First-principles data

compound & symmetry & case & theory & maximum local spin moment [μ_B] \\
\hline
CoMnO3 & R-3 & - & HLE16 & 3.714 \\
(100) gadolinium aluminate perovskite surface & Pnma, no. 62 & 8.0 Å film & HSE06 & 6.934 \\